Computed values

Crystal, Symmetry, Case, Functional, Remark, Ballistic conductance per unit width at E − EF = -0.2 eV [G₀/nm], Ballistic conductance per unit width at E − EF = -0.1 eV [G₀/nm], Ballistic conductance per unit width at E − EF = +0.1 eV [G₀/nm], Ballistic conductance per unit width at E − EF = +0.2 eV [G₀/nm]
cubic Ir, "Fm-3m, No. 225", "self-supporting film (orientation (110), thickness 2.32 nm), 17 ML, T = 300 K, I ∥ [001]", RPBE on rescaled r2SCAN geometries, not checked against measurements, 34.3, 36.3, 39.5, 41.0